Computed values

formula; symmetry; system; theory; remark; result
NaGeP; P63mc; -; LDA; doubtful; "direction-averaged optical dielectric constant 10.88; orientationally averaged refractive index in the long-wavelength limit 3.299"
Ca2SCl2; R-3m; -; MACE-MPA-0+D3(BJ) (machine-learned potential); -; lowest zone-center optical phonon frequency (negative if imaginary) 88.68 cm^-1
ordered W0.5Mo0.5S0.5Te1.5; Cm; substitutional chromium on the tungsten site, 1 in 4; HSE; -; "calculated widest band gap in the vicinity of the Fermi level 0.634 eV; calculated energy separation between the highest filled and lowest empty states 0.634 eV"
barium aluminum sulfide(100); P4/nbm; 15.3 Å film; GGA-PBEsol; -; electron affinity (EA) 2.7 eV
HfTiNbSi6; Cm; -; LDA; -; electronic DOS in a window of about ±0.4 eV centered on the Fermi energy 0.613 states/eV per atom
MgYAlGe2; P3m1; -; HSE; -; electronic DOS in a window of about ±0.2 eV centered on the Fermi energy 0.107 states/eV per atom
α-SnS; Pnma; Rh substituting for Sn, 1 in 16; HSE; -; ΔE_sub 0.9 eV
La4MnOS6; P63mc; neutral S vacancy (5-fold site), 24-atom cell; optPBE-vdW; not the ground state; "total spin magnetic moment of the cell 8.001 μ_B; maximum atom-resolved spin moment 3.845 μ_B"
yttrium(III) fluoride(0001); P-3c1; 10.4 Å film; AM05; -; electron affinity (EA) 1.3 eV
ordered CaMg5Al0.5Ga1.5; C2; -; r²SCAN; -; formation energy -0.2 eV/atom
ordered In0.25Al0.75Sb(010); Cm; 6.6 Å film; HSE12; -; calculated band gap Eg 0.8 eV
LaAu2ZnAl2; C2/m; Ni substituting for Au, 1 in 8; HISS; -; electronic DOS in a window of about ±0.4 eV centered on the Fermi energy 0.401 states/eV per atom